Formula	Space group	System	Theory	Remark	Result
C4H6	C2/m	-0.75% biaxial strain in the (001) plane	r²SCAN+D3(BJ)	doubtful	cell volume per atom 8.6 Å³/atom
B$_{2}$S$_{2}$O$_{9}$	C2, No. 5	(001) biaxial strain, ε = +1%	HSE06+D3	-	computed minimum direct band gap 9.451 eV; directionally averaged hole effective mass (harmonic mean) 2.616 m₀; energy relative to the unstrained structure 0.882 meV/atom; mean in-plane stress σ$_{∥}$ (positive = tensile) 1.702 GPa
lutetium iron silicide (LuFeSi)	Pnma, No. 62	-	PBEsol+DMFT	-	largest paramagnetic-state d-shell local moment at long times 0.439 μB; max. d-shell μ$_{inst}$ 1.776 μB; mass enhancement factor 1.407
FeCo5Ga2	I4/mmm	-	DFT-PBEsol	-	cell volume per atom 11.3 Å³/atom
SbGaF$_{6}$	R-3, No. 148	-	DFT-PBEsol	-	static k value 11.5
ZrPt$_{4}$Se$_{8}$Te$_{2}$	P3m1, No. 156	-	r²SCAN+D3(BJ)	without LO-TO splitting	highest-frequency Γ mode without LO–TO splitting 255 cm^-1
PuOs$_{2}$ intermetallic	P6$_{3}$/mmc, No. 194	shear strain of +2.25% between the [1-100] and [11-20] directions	DFT-PBEsol	-	density of states N(E) averaged over approximately E$_{F}$ ± 0.4 eV 2.173 states/eV per atom; spin polarisation near the Fermi level 57.22 %; max. atomic spin moment m$_{s}$ 4.509 μB; energy relative to the unstrained structure 1.213 meV/atom; shear stress 0.961 GPa
C$_{6}$H$_{4}$Br$_{2}$S	P2$_{1}$/c, No. 14	at 0.5 GPa	DFT (LDA)	-	computed minimum direct band gap 2.641 eV